compound	symmetry	case	method	surface energy [J/m2]
BaSiSe3	No. 12	(001)-oriented surface, 10.7-Å-thick slab	DFT-PBEsol	0.1